According to the study of adsorption in HSE06+D4 (starting from r2SCAN's structures), the (11-20) surface plane of rhombohedral Zn<sub>3</sub>ScGaO<sub>6</sub> (R3m) has a H<sub>2</sub>O adsorption energy (HSE06+D4) of -1.52 eV.
At the r2SCAN+rVV10 level, monoclinic Ca<sub>2</sub>Pd<sub>2</sub>In (C2/c) shows an elongation ratio of the Wulff shape of 1.07, a particle flatness (Wulff model) of 1.01, a Wulff area fraction of the main facet family of 17 %, a mean surface energy of the equilibrium morphology of 1.087 J m-2, a 5 nm particle formation energy of -0.558 eV atom⁻¹ and a degree of sphericity of the equilibrium crystal habit of 0.96.
According to r2SCAN, the (0 1 3) surface plane of orthorhombic TcFe<sub>4</sub> (Fmmm) has a surface formation energy of 2.7 J m-2.
At the band alignment (HSE06, as a correction to r2SCAN) level, the (11-20) surface plane of rhombohedral PbMgO<sub>3</sub> (R-3) (against: InP) shows a barrier height for electron injection from InP (HSE06) of -1.80 eV, a HSE06 hole injection barrier from InP of 2.84 eV and a minimum band offset relative to InP (HSE06) of -1.80 eV.
According to r2SCAN, orthorhombic Y<sub>3</sub>Co<sub>4</sub> (Immm) has a shear modulus μ of 38 GPa and a Young's modulus (Y) of 98 GPa.
At the r2SCAN level, the (01-12) surface plane of 3R-CuInO<sub>2</sub> shows a surface formation energy of 0.8 J m-2.
According to r2SCAN, the (1 3 1) surface plane of orthorhombic La<sub>4</sub>CoO<sub>8</sub> (Cmmm) has an IP of 5.2 eV.
At the HSE06 level, Ba5Nb2O9(O2) (C2/c) shows a calculated minimum direct band gap of 4.23 eV.